{"formula": "tetragonal ScGaAl₂N₄", "sg": "P4̄2m", "case": "+1.5% (001) biaxial strain, out-of-plane dimension fixed", "xc": "WC", "calculated electronic band gap [eV]": 2.8}
{"formula": "AlB2-type MgB2", "sg": "P6/mmm", "case": "+1.5% uniaxial strain along [11-20]", "xc": "DFT-LDA", "calculated electronic band gap [eV]": 0.0, "experiment": "unstrained MgB2 (P6/mmm): band gap = 0 eV (a metal, no gap)"}
{"formula": "tetragonal TiSnO₄", "sg": "I4̄m2", "xc": "HSE", "calculated electronic band gap [eV]": 4.0}
{"formula": "cubic Pb₆SiO₈", "sg": "F4̄3m", "xc": "DD-RSH-CAM", "calculated electronic band gap [eV]": 3.7}
{"formula": "ZrNi6Al", "sg": "P4/mmm", "case": "+3% biaxial strain in the (110) plane", "xc": "HSE", "calculated electronic band gap [eV]": 0.0}
{"formula": "monoclinic K₂PbI₄", "sg": "C2/m", "xc": "HSE", "calculated electronic band gap [eV]": 3.2}
{"formula": "hexagonal Y₃ZnAl₃Si₂", "sg": "P6̄2m", "xc": "HSE", "calculated electronic band gap [eV]": 0.0}
{"formula": "orthorhombic Ca₂SnTe₃", "sg": "Immm", "case": "ε = +2% along [010], all other strain components zero", "xc": "WC", "calculated electronic band gap [eV]": 1.1}
{"formula": "monoclinic Cu₂CdPbSTe₃", "sg": "Cm", "xc": "HISS", "remark": "doubtful", "calculated electronic band gap [eV]": 0.5}
{"formula": "CuNi4Al5", "sg": "P4/mmm", "xc": "HSE", "calculated electronic band gap [eV]": 0.0}
{"formula": "orthorhombic InAl₂P₃", "sg": "Pmn2₁", "xc": "HSE", "calculated electronic band gap [eV]": 1.9}
{"formula": "trigonal Ag₂AuSn₂", "sg": "P3m1", "xc": "HSE", "calculated electronic band gap [eV]": 0.0}